First-principles data

formula	case	functional	remark	lowest-formation-energy charge state with the Fermi level at the valence band edge of amorphous In3GaZn2O8 [e]	stable charge state at the CBM of amorphous In3GaZn2O8 [e]
an In vacancy with added H near the interface of amorphous HfO2 on amorphous In3GaZn2O8	3.2 Å into the amorphous In3GaZn2O8 from interface 1	DFT (r2SCAN)	one site in one model; shallow levels aren't counted	0.00	-2